DFT results

formula  symmetry  method  energy of mixing from In3P2As and In3P2Sb in the C2221 structure [meV/atom]
In6P4SbAs  C2, no. 5  PBE+D3(BJ)  4.245